Q: What does PET-OMat-S (machine-learned potential) give for VTiTaC<sub>3</sub> in No. 107?
A: The volume is 10.2 Å³/atom.

Q: What does PBE+D3(BJ) give for ordered Sb<sub>2</sub>Te<sub>0.75</sub>Se<sub>2.25</sub> in No. 6?
A: The shortest distance from Te to its first shell of neighbours is 2.940 Å and the longest distance from Te to its first shell of neighbours is 2.959 Å.

Q: What does DFT-PBEsol give for La3PbC in Pm-3m?
A: The volume is 28.1 Å³/atom.

Task: estimate the PBE+D3(BJ) result for ZrSe2 in P-3m1 (+2% uniaxial strain along [1-100], other dimensions held) (remark: doubtful: the gap is so narrow that the bands may be crossed or inverted).
Answer: computed band gap 0.03 eV
As measured, unstrained ZrSe2 (1T, P-3m1) has a band gap of 1.1 eV.